Simulation summary

Compound, Symmetry, Method, Incompressibility [GPa]
NpB6, P4/mmm, GGA-PBEsol, 182